{"formula": "zinc-blende AlAs", "case": "tellurium dopant on an arsenic site, charge +1, atom: As with 4 Al at 2.43 to 2.46 Å, 4.1 Å from the defect", "xc": "HSE06 ΔSCF on r2SCAN geometries", "remark": "such values missed their lab check; one k-point can split like atoms by about 0.3 eV", "As 3d binding energy shift with respect to the pristine bulk [eV]": 0.35}
{"formula": "zinc-blende GaAs", "case": "arsenic-on-gallium antisite paired with a copper dopant on a gallium site, charge 0, atom: As with 1 Cu at 2.36 Å and 3 Ga at 2.41 to 2.42 Å, 2.4 Å from the defect", "xc": "HSE06 ΔSCF on r2SCAN geometries", "remark": "such values missed their lab check; one k-point can split like atoms by about 0.3 eV", "As 3d binding energy shift with respect to the pristine bulk [eV]": -0.52}